{"formula": "H-terminated Si0.5Ge0.5(100)-(2×1) surface with one H per dimer atom", "case": "etch step (*Ge)2GeF2 + HF(g) + H2O(g) → (*Ge)GeF3 + *GeH + H2O(g) (HF breaking the Ge-Ge back bond, with H2O as the proton's relay; once the site has reacted with 1 HF), 1.22 nm² slab cell", "xc": "r2SCAN+rVV10", "remark": "this method missed its lab check on barriers; one random arrangement of the alloy", "intrinsic barrier from the adsorbed state [eV]": 1.71, "transition state energy with respect to the separated reactants [eV]": 0.64, "reverse barrier from the adsorbed products [eV]": 1.16}
{"formula": "β-Si3N4(0001) with 6.0 OH and 6.0 NH per nm²", "case": "reaction aniline → NHPh* + H* (by N-H scission, opening one of the surface's Si-N bonds), 1.50 nm² cell", "xc": "r2SCAN+rVV10", "remark": "this method missed its lab check on barriers; the slab has a lower form", "transition-state energy relative to the adsorbed state [eV]": 2.80, "E_TS relative to the separated reactants [eV]": 2.03}
{"formula": "amorphous SiO2 with 4.1 OH per nm²", "case": "reaction O-H* + SiMe3(NMe2) → O-SiMe3* + HNMe2 (first ligand exchange), 1.45 nm² cell", "xc": "RPBE//r2SCAN+rVV10", "remark": "r2SCAN+rVV10 missed its lab check on barriers; a barrierless path may exist; a higher saddle may lie on the way; one patch of a glass that a learned potential made; the saddle covers only a later part of the step", "ΔE‡ (from the start of the path) [eV]": 0.79, "E_TS relative to separated reactants [eV]": 0.69, "reverse barrier from the adsorbed products [eV]": 1.23, "overall kinetic barrier for reaction and desorption (largest cumulative climb between any state and a later one) [eV]": 0.89}
{"formula": "(110) surface of silicon with every outermost atom terminated by a single hydrogen atom", "case": "etch step (*Si)SiF3 + HF(g) + HF(g) → *SiH + HF(g) + SiF4(g) (HF breaking the last Si-Si back bond, with a second HF as the proton's relay; once the site has reacted with 2 HF), A_cell = 1.25 nm²", "xc": "HSE06-D3(BJ)//r2SCAN+rVV10 with a ωB97M-V cluster correction", "remark": "r2SCAN+rVV10 missed its lab check on barriers", "ΔE‡ relative to the adsorbed reactants [eV]": 2.04, "TS energy relative to isolated reactants [eV]": 1.49}
{"formula": "Mo(110) (clean surface)", "case": "reaction C5H14NSi* + H2O → SiMe3(NMe2) + OH* at a full inhibitor layer of (dimethylamino)trimethylsilane (bound by SiMe3(NMe2) → SiC5H14N* + ½ H2; 2.0 per nm²), in-plane cell area 1.54 nm²", "xc": "optB88-vdW//r2SCAN+rVV10", "remark": "r2SCAN+rVV10 missed its lab check on layers' densities and losses; includes a rearrangement of the surface", "transition-state energy relative to the adsorbed state [eV]": 0.45}
{"formula": "adsorbate-free Si(001)-(2×1) with one Sb atom immediately below the reaction site", "case": "reaction AsH3(g) → AsH2* + H* (dissociative adsorption) at the two atoms of one dimer (bare Si and bare Si), in-plane supercell area 2.36 nm²", "xc": "HSE06-D3(BJ)//r2SCAN+rVV10", "remark": "r2SCAN+rVV10 missed its lab check on barriers; its electronic state is in doubt", "forward reaction barrier from the adsorbed state [eV]": 0.79, "E_TS relative to separated reactants [eV]": -0.41, "energy barrier of the reverse step [eV]": 1.91}
{"formula": "bare GaN(10-10) facet", "case": "reaction HfCl4 → HfCl3* + Cl* (dissociative adsorption), in-plane supercell area 0.99 nm²", "xc": "ωB97M-V//r2SCAN+rVV10", "remark": "r2SCAN+rVV10 missed its lab check on barriers", "forward reaction barrier from the adsorbed state [eV]": 0.32, "E_TS relative to separated reactants [eV]": -3.84, "energy barrier of the reverse step [eV]": 0.03}
{"formula": "Cu2O(100) with 5.6 bridging OH per nm² (a model of copper's native oxide), carrying the product of O-H* + RuO4 → O-RuO3(OH)*", "case": "reaction RuO3(OH)* + H2 → RuHO2(OH)2*, in-plane cell area 1.43 nm²", "xc": "HSE06-D3(BJ)//r2SCAN+rVV10", "remark": "not checked against measurements; a spin crossing wasn't calculated; the precursor's own reaction is doubtful", "transition-state energy relative to the adsorbed state [eV]": 1.53, "E_TS relative to the separated reactants [eV]": 1.42}
{"formula": "clean Si0.25Ge0.75(001)-(2×1) surface of a layer commensurate with the silicon lattice (−3.0% in-plane strain)", "case": "reaction BH3(g) → BH2* + H* (dissociative adsorption) at the two atoms of one dimer (bare Si and bare Si), in-plane supercell area 2.36 nm²", "xc": "r2SCAN+rVV10", "remark": "this method missed its lab check on barriers; one random arrangement of the alloy", "forward reaction barrier from the adsorbed state [eV]": 0.08, "E_TS relative to separated reactants [eV]": -2.03, "energy barrier of the reverse step [eV]": 0.04}
{"formula": "H-Ge(100) surface (2×1, 1 H on each dimer atom)", "case": "etch step (*Ge)2(*GeH)GeH + CF2(g) → (*Ge)(*GeH)GeH-CF2-*Ge (CF2 inserting into the Ge-Ge back bond), A_cell = 1.28 nm²", "xc": "RPBE//r2SCAN+rVV10", "remark": "r2SCAN+rVV10 missed its lab check on barriers", "ΔE‡ relative to the adsorbed reactants [eV]": 0.59, "TS energy relative to isolated reactants [eV]": 0.82, "E_a (reverse) [eV]": 1.46, "overall E_a (max. rise from any state to a later state) [eV]": 0.82}
{"formula": "W(110) (clean surface)", "case": "reaction [C5H4N]* + Mo(PhEt)2 → [C5H4N]Mo(PhEt)* + PhEt (Mo(PhEt)2 = bis(ethylbenzene)molybdenum) at a full inhibitor layer of pyridine (bound by pyridine → C5H4N* + ½ H2; 4.7 per nm²), in-plane cell area 1.48 nm²", "xc": "rev-vdW-DF2//r2SCAN+rVV10", "remark": "not checked against measurements; from a constrained structure, not a true saddle", "transition-state energy relative to the adsorbed state [eV]": 5.08}
{"formula": "clean Si(001)-(2×1) with one Ga atom in the nearest equivalent top-layer site not bonded to the reaction site", "case": "reaction Si2H6(g) → Si2H5* + H* (dissociative adsorption) at the two atoms of one dimer (bare Si and bare Si), in-plane supercell area 2.36 nm²", "xc": "RPBE//r2SCAN+rVV10", "remark": "r2SCAN+rVV10 missed its lab check on barriers", "forward reaction barrier from the adsorbed state [eV]": 0.23, "E_TS relative to separated reactants [eV]": 0.35, "energy barrier of the reverse step [eV]": 1.98, "energetic span of the reaction path (largest rise from any state to a later one) [eV]": 0.35}
{"formula": "bare (100) face of TiN", "case": "reaction Mo(PhEt)2 → C16H19Mo* + H* (by C-H scission, with the H going to the surface's N; Mo(PhEt)2 = bis(ethylbenzene)molybdenum), in-plane cell area 1.16 nm²", "xc": "r2SCAN+rVV10", "remark": "this method missed its lab check on barriers; crowded by its periodic images", "transition-state energy relative to the adsorbed state [eV]": 1.17}
{"formula": "hydrogenated amorphous SiCN with 39 atomic percent hydrogen (simulated as Si36N22C28H54)", "case": "reaction Si-CH3 + H2 → Si-H + CH4 of one molecule with one Si-CH3 bond, for the bond with the lowest-lying transition state identified", "xc": "PBE0-D3(BJ) on r2SCAN+rVV10 geometries", "remark": "barely checked against measurements; the glass is a bond-switching model; probably about 0.2 eV too low, to judge by coupled cluster on molecules", "activation energy relative to the molecule's lowest-energy state next to the bond [eV]": 2.68}
{"formula": "a-Ta2O5", "case": "reaction Ta-O + HF → Ta-F + H-O of one molecule with one Ta-O bond, one scissile bond of 2.06 Å selected for a low-lying transition state, with 5 O around the target Ta and 2 Ta around the leaving O, whose other bond is at 139° to it", "xc": "r2SCAN+rVV10", "remark": "barely checked against measurements; a learned potential made the glass; other bonds change too; probably about 0.2 eV too low, to judge by coupled cluster on molecules; the search is unsure in glasses with a metal; includes the molecule's move from another atom, where it may react more easily; next to no barrier is left with zero-point energy; the attacked bond doesn't fully break", "activation energy relative to the molecule's lowest-energy state next to the bond [eV]": 0.02}
{"formula": "amorphous TiO2 surface with an OH density of 4.1 nm⁻²", "case": "reaction O-H* + Ru(acac)3 → O-Ru(acac)2* + Hacac (Ru(acac)3 = tris(acetylacetonato)ruthenium), in-plane cell area 1.46 nm²", "xc": "HSE06-D3(BJ)//r2SCAN+rVV10", "remark": "r2SCAN+rVV10 missed its lab check on barriers; a lower, reacted state exists; one patch of a glass that a learned potential made; the saddle covers only part of the step", "transition-state energy relative to the adsorbed state [eV]": 1.31}